MgPtGa (F-43m)
functional: PBEsol
crystal density: 8.70 g cm⁻³
DOS at the Fermi level: 0.44 per eV per atom